{"compound": "CaPtIn6", "space_group": "P4/mmm, no. 123", "method": "r2SCAN", "orbital-resolved DOS at E_F for Ca 3d (eV⁻¹ per Ca atom)": 0.22, "orbital-resolved DOS at E_F for Pt 5d (eV⁻¹ per Pt atom)": 0.14, "orbital-resolved DOS at E_F for In 5s (eV⁻¹ per In atom)": 0.050, "orbital-resolved DOS at E_F for In 5p (eV⁻¹ per In atom)": 0.28}
{"compound": "ZrNb2Ge", "space_group": "Cmcm", "method": "r2SCAN", "orbital-resolved DOS at E_F for Zr 4d (eV⁻¹ per Zr atom)": 0.57, "orbital-resolved DOS at E_F for Nb 4d (eV⁻¹ per Nb atom)": 0.60, "orbital-resolved DOS at E_F for Ge 4s (eV⁻¹ per Ge atom)": 0.007, "orbital-resolved DOS at E_F for Ge 4p (eV⁻¹ per Ge atom)": 0.11}
{"compound": "B2 MgAu", "method": "r2SCAN", "orbital-resolved DOS at E_F for Au 5d (eV⁻¹ per Au atom)": 0.046}
{"compound": "ScMgPd4Ga2", "space_group": "R-3m", "method": "r2SCAN", "orbital-resolved DOS at E_F for Sc 3d (eV⁻¹ per Sc atom)": 0.46, "orbital-resolved DOS at E_F for Pd 4d (eV⁻¹ per Pd atom)": 0.20, "orbital-resolved DOS at E_F for Ga 4s (eV⁻¹ per Ga atom)": 0.059, "orbital-resolved DOS at E_F for Ga 4p (eV⁻¹ per Ga atom)": 0.45}
{"compound": "SrCuZn2", "space_group": "R3m", "method": "r2SCAN", "orbital-resolved DOS at E_F for Sr 4d (eV⁻¹ per Sr atom)": 0.67, "orbital-resolved DOS at E_F for Cu 3d (eV⁻¹ per Cu atom)": 0.087, "orbital-resolved DOS at E_F for Zn 3d (eV⁻¹ per Zn atom)": 0.008}
{"compound": "ordered Mg0.625Zn0.375", "space_group": "I4/mcm, no. 140", "method": "r2SCAN", "orbital-resolved DOS at E_F for Zn 3d (eV⁻¹ per Zn atom)": 0.005}
{"compound": "Sr2MgPd4Si3", "space_group": "P-4m2", "method": "r2SCAN", "orbital-resolved DOS at E_F for Sr 4d (eV⁻¹ per Sr atom)": 0.53, "orbital-resolved DOS at E_F for Pd 4d (eV⁻¹ per Pd atom)": 0.28, "orbital-resolved DOS at E_F for Si 3p (eV⁻¹ per Si atom)": 0.75}
{"compound": "Y3Te2", "space_group": "R-3m, no. 166", "method": "r2SCAN+rVV10", "orbital-resolved DOS at E_F for Y 4d (eV⁻¹ per Y atom)": 0.82, "orbital-resolved DOS at E_F for Te 5s (eV⁻¹ per Te atom)": 0.003, "orbital-resolved DOS at E_F for Te 5p (eV⁻¹ per Te atom)": 0.064}
{"compound": "La3RuSn", "space_group": "P-1", "method": "r2SCAN", "orbital-resolved DOS at E_F for La 5d (eV⁻¹ per La atom)": 0.79, "orbital-resolved DOS at E_F for La 4f (eV⁻¹ per La atom)": 0.084, "orbital-resolved DOS at E_F for Ru 4d (eV⁻¹ per Ru atom)": 0.36, "orbital-resolved DOS at E_F for Sn 5s (eV⁻¹ per Sn atom)": 0.024, "orbital-resolved DOS at E_F for Sn 5p (eV⁻¹ per Sn atom)": 0.23}
{"compound": "Ti2CrPd9", "space_group": "P4/mmm, no. 123", "method": "r2SCAN", "orbital-resolved DOS at E_F for Ti 3d (eV⁻¹ per Ti atom)": 0.74, "orbital-resolved DOS at E_F for Cr 3d (eV⁻¹ per Cr atom)": 1.44, "orbital-resolved DOS at E_F for Pd 4d (eV⁻¹ per Pd atom)": 0.38}
{"compound": "CaPt5P", "space_group": "P4/mmm, no. 123", "method": "r2SCAN", "orbital-resolved DOS at E_F for Ca 3d (eV⁻¹ per Ca atom)": 0.077, "orbital-resolved DOS at E_F for Pt 5d (eV⁻¹ per Pt atom)": 0.33, "orbital-resolved DOS at E_F for P 3p (eV⁻¹ per P atom)": 0.15}
{"compound": "Nb2RhTe6", "space_group": "C2/m, no. 12", "method": "r2SCAN+rVV10", "orbital-resolved DOS at E_F for Rh 4d (eV⁻¹ per Rh atom)": 0.35, "orbital-resolved DOS at E_F for Nb 4d (eV⁻¹ per Nb atom)": 0.81, "orbital-resolved DOS at E_F for Te 5s (eV⁻¹ per Te atom)": 0.015, "orbital-resolved DOS at E_F for Te 5p (eV⁻¹ per Te atom)": 0.33}
{"compound": "Mn3Co20B6", "space_group": "Fm-3m", "method": "r2SCAN", "orbital-resolved DOS at E_F for Mn 3d (eV⁻¹ per Mn atom)": 0.35, "orbital-resolved DOS at E_F for Co 3d (eV⁻¹ per Co atom)": 0.87, "orbital-resolved DOS at E_F for B 2p (eV⁻¹ per B atom)": 0.27}
{"compound": "Ca3Mg9Rh2", "space_group": "Immm, no. 71", "method": "r2SCAN", "orbital-resolved DOS at E_F for Ca 3d (eV⁻¹ per Ca atom)": 0.60, "orbital-resolved DOS at E_F for Rh 4d (eV⁻¹ per Rh atom)": 0.43}
{"compound": "Ba2Pt4AuSn3", "space_group": "P-4m2, no. 115", "method": "r2SCAN", "orbital-resolved DOS at E_F for Ba 5d (eV⁻¹ per Ba atom)": 0.47, "orbital-resolved DOS at E_F for Pt 5d (eV⁻¹ per Pt atom)": 0.30, "orbital-resolved DOS at E_F for Au 5d (eV⁻¹ per Au atom)": 0.12, "orbital-resolved DOS at E_F for Sn 5s (eV⁻¹ per Sn atom)": 0.053, "orbital-resolved DOS at E_F for Sn 5p (eV⁻¹ per Sn atom)": 0.61}
{"compound": "Zr6RhSe2", "space_group": "P-62m", "method": "r2SCAN", "orbital-resolved DOS at E_F for Zr 4d (eV⁻¹ per Zr atom)": 0.67, "orbital-resolved DOS at E_F for Rh 4d (eV⁻¹ per Rh atom)": 0.30, "orbital-resolved DOS at E_F for Se 4p (eV⁻¹ per Se atom)": 0.047}
{"compound": "Ba2InSnS5", "space_group": "Cmc2_1, no. 36", "method": "r2SCAN+rVV10", "orbital-resolved DOS at E_F for Ba 5d (eV⁻¹ per Ba atom)": 0.038, "orbital-resolved DOS at E_F for In 5s (eV⁻¹ per In atom)": 0.25, "orbital-resolved DOS at E_F for In 5p (eV⁻¹ per In atom)": 0.032, "orbital-resolved DOS at E_F for Sn 5s (eV⁻¹ per Sn atom)": 0.13, "orbital-resolved DOS at E_F for Sn 5p (eV⁻¹ per Sn atom)": 0.067, "orbital-resolved DOS at E_F for S 3p (eV⁻¹ per S atom)": 0.072}
{"compound": "RhGeO4", "space_group": "I41md", "method": "r2SCAN", "orbital-resolved DOS at E_F for Rh 4d (eV⁻¹ per Rh atom)": 0.37, "orbital-resolved DOS at E_F for Ge 4s (eV⁻¹ per Ge atom)": 0.001, "orbital-resolved DOS at E_F for Ge 4p (eV⁻¹ per Ge atom)": 0.004, "orbital-resolved DOS at E_F for O 2p (eV⁻¹ per O atom)": 0.092}
{"compound": "CaSc5In3", "space_group": "P6_3/mcm, no. 193", "method": "r2SCAN", "orbital-resolved DOS at E_F for Ca 3d (eV⁻¹ per Ca atom)": 0.19, "orbital-resolved DOS at E_F for Sc 3d (eV⁻¹ per Sc atom)": 1.02, "orbital-resolved DOS at E_F for In 5s (eV⁻¹ per In atom)": 0.003, "orbital-resolved DOS at E_F for In 5p (eV⁻¹ per In atom)": 0.11}
{"compound": "MnIrTe4", "space_group": "P2/m, no. 10", "method": "r2SCAN+rVV10", "orbital-resolved DOS at E_F for Mn 3d (eV⁻¹ per Mn atom)": 0.16, "orbital-resolved DOS at E_F for Ir 5d (eV⁻¹ per Ir atom)": 0.34, "orbital-resolved DOS at E_F for Te 5s (eV⁻¹ per Te atom)": 0.009, "orbital-resolved DOS at E_F for Te 5p (eV⁻¹ per Te atom)": 0.38}
{"compound": "CrIrSe4", "space_group": "P21/c", "method": "r2SCAN", "orbital-resolved DOS at E_F for Cr 3d (eV⁻¹ per Cr atom)": 0.54, "orbital-resolved DOS at E_F for Ir 5d (eV⁻¹ per Ir atom)": 0.41, "orbital-resolved DOS at E_F for Se 4p (eV⁻¹ per Se atom)": 0.29}
{"compound": "Y2NiAl6Si4", "space_group": "R-3m, no. 166", "method": "r2SCAN", "orbital-resolved DOS at E_F for Y 4d (eV⁻¹ per Y atom)": 0.40, "orbital-resolved DOS at E_F for Ni 3d (eV⁻¹ per Ni atom)": 0.13, "orbital-resolved DOS at E_F for Al 3p (eV⁻¹ per Al atom)": 0.13, "orbital-resolved DOS at E_F for Si 3p (eV⁻¹ per Si atom)": 0.13}
{"compound": "Ti2VMo", "space_group": "F-43m", "method": "r2SCAN", "orbital-resolved DOS at E_F for Ti 3d (eV⁻¹ per Ti atom)": 1.13, "orbital-resolved DOS at E_F for V 3d (eV⁻¹ per V atom)": 1.07, "orbital-resolved DOS at E_F for Mo 4d (eV⁻¹ per Mo atom)": 0.64}
{"compound": "AuSn6Se3S2", "space_group": "C2/m, no. 12", "method": "r2SCAN+rVV10", "orbital-resolved DOS at E_F for Au 5d (eV⁻¹ per Au atom)": 0.032, "orbital-resolved DOS at E_F for Sn 5s (eV⁻¹ per Sn atom)": 0.055, "orbital-resolved DOS at E_F for Sn 5p (eV⁻¹ per Sn atom)": 0.35, "orbital-resolved DOS at E_F for Se 4p (eV⁻¹ per Se atom)": 0.14, "orbital-resolved DOS at E_F for S 3p (eV⁻¹ per S atom)": 0.11}